According to PBEsol, In₂V₂O₇ (C2/m) has a total magnetic moment per atom of 0.18 Bohr magnetons per atom.